First-principles data

Task: estimate the WC result for La2PTe [P4/mmm].
Answer: formation energy -1.55 eV per atom

Task: estimate the DFT (PBEsol) result for GaPdSr [No. 187].
Answer: formation energy -0.63 eV per atom

Task: estimate the DFT (PBEsol) result for BaCdSn [P63mc].
Answer: formation energy -0.59 eV per atom

Q: What does optB86b-vdW give for AuCu5Sn2 [Amm2] (remark: doubtful: it includes the strain energy of another functional's geometry)?
A: The formation energy is 0.00 eV per atom.

Task: estimate the DFT (r2SCAN) result for Br₃Fr₂I₂Na₃ [No. 12].
Answer: formation energy -1.82 eV per atom

Q: What does TM give for In₃Zn [No. 221]?
A: The formation energy is 0.09 eV per atom.

Q: What does DFT-LDA give for CaMg₄Sn₂SrZn₂ [No. 38] (remark: doubtful: it includes the strain energy of another functional's geometry)?
A: The formation energy is -0.34 eV per atom.

Q: What does PET-OMAD-S (machine-learned potential) give for ordered Hf₀.₇₅Zr₀.₂₅H₂ [No. 139]?
A: The formation energy is -0.60 eV per atom.

Task: estimate the DFT (PBEsol) result for Fr₂I₆KLu [No. 225].
Answer: formation energy -1.61 eV per atom

Task: estimate the DFT (r2SCAN) result for HfZr3CN3 [Pm-3m].
Answer: formation energy -1.79 eV per atom

Q: What does PET-OMAD-S (machine-learned potential) give for C₅Sn₃Ti₂ [No. 160]?
A: The formation energy is 0.40 eV per atom.

Q: What does DFT (r2SCAN) give for CoHfMoTi [No. 99]?
A: The formation energy is -0.19 eV per atom.

Task: estimate the DFT (PBEsol) result for ScAuO2 [R-3m].
Answer: formation energy -2.27 eV per atom

Task: estimate the DFT-LDA result for Ag₄BaCaS₄ [No. 12].
Answer: formation energy -1.05 eV per atom

Q: What does r2SCAN+rVV10 give for CoNbPdSi₂ [No. 119] (remark: doubtful: it includes the strain energy of another functional's geometry)?
A: The formation energy is -0.44 eV per atom.

Task: estimate the PET-OMAD-S (machine-learned potential) result for C₂Hf₄SiSn [No. 187].
Answer: formation energy -0.86 eV per atom